Calculated properties

Task: estimate the rev-vdW-DF2 result for the band of the symmetric Ge-Si stretch of Si bonded to two Cl and two Ge (mixed with the symmetric Si-Cl stretch of Cl bonded to Si; motion of the slab's own bonds; one mode per cell) at the reacting site after the step SiCl2(g) → SiCl2* (at the two atoms of one dimer (bare Ge and bare Ge)) on otherwise H-covered Si(001)-2×1 (2.4 nm² cell) (remark: not checked against measurements; the product may have lower forms; less sure, as it couples to atoms that were held).
Answer: I_IR per cell (E ⊥ surface) 2.3 km/mol

Q: What does r2SCAN+rVV10 give for the band of the Si-O stretch of OH bonded to Si (mixed with the motion of the slab's own bonds; 2 modes per cell) at the reacting site after the step O-H* + Si(nPr)(OMe)3 → O-Si(nPr)(OMe)2* + MeOH on amorphous SiO₂ with 4.1 OH/nm² (1.5 nm² cell) (remark: not checked against measurements; one small patch, and a learned potential made the glass; the product may have lower forms; less sure, as it couples to atoms that were held)?
A: The I_IR per cell (E ⊥ surface) is 96 km/mol.